When Ag$_2$Ge$_3$Te$_4$ in C2/m is calculated with r²SCAN+rVV10, the energy above hull (E$_{hull}$) is 101 meV per atom, the cohesive energy E$_c$ is 3.14 eV atom⁻¹, the ρ is 6.58 g/cc and the E$_{form}$ (SOC) is 0.036 eV atom⁻¹. We ran r²SCAN+rVV10 on C$_{18}$H$_{20}$MnN$_4$O$_8$ in P$\bar{1}$ and found that its formation enthalpy is -0.42 eV atom⁻¹. We ran r²SCAN on CoNiPt in I4mm and found that its V$_{zz}$(Co) is -4.21 ×10²¹ V/m², its asymmetry parameter of the electric field gradient at Co is 0.00, its Co quadrupolar coupling magnitude is 42.7 MHz, its position of the highest-frequency peak in the cobalt NQR spectrum is 9.15 MHz, its V$_{zz}$(Ni) is -2.98 ×10²¹ V/m² and its asymmetry parameter of the electric field gradient at Ni is 0.00. We ran r²SCAN on CrFe$_2$Pt$_8$ in C2/m and found that its DOS at the Fermi level is 0.70 per eV per atom.